Calculated properties

Compound, Space group, Method, Result
Lu6NpO12, R-3, r²SCAN, net spin moment 0.05 μB per atom
V2MoMn3, P4/mmm, r²SCAN, Mo quadrupolar coupling magnitude 0.591 MHz; frequency of the uppermost Mo NQR line 0.177 MHz
Y4IrSeS2, P2/m, r²SCAN, volume 23.0 Å³ per atom
SrNiN3, C2/m, r²SCAN, formation energy from the elements -0.34 eV/atom
HfTi2As, Cmcm, r²SCAN, D(E_F) with spin-orbit interaction 0.59 per eV per atom
Li2SrCaI6, R3, r2SCAN+rVV10, volume 36.4 Å³ per atom
LaScNi2P2, P-3m1, r²SCAN, unscreened Drude plasma frequency ħω_p 3.20 eV; lowest principal unscreened plasma frequency 2.32 eV; lowest plasmon frequency 15.63 eV; total solar absorptance of an opaque surface 53 %; visible light transmittance of a 10 nm film 34 %; width of the hyperbolic region 0.00 eV
Sr3FeSb2O9, C2/m, r2SCAN+U, maximum spin moment within an atomic sphere 3.38 μ_B